First-principles data

Co2Ag2Cu (R3m, rhombohedral) | DFT (r2SCAN) | DOS within ~0.4 eV of EF 0.504 states/eV per atom | near-EF spin polarization -48.62 % | maximum spin magnetic moment on a single atom 2.021 Bohr magnetons
ordered Ta0.25Nb0.75W (Pmmm, orthorhombic), Mo_W defect (next to 8 Nb), 12.5% Mo | r2SCAN+SOC | DOS within ~0.4 eV of EF 0.685 states/eV per atom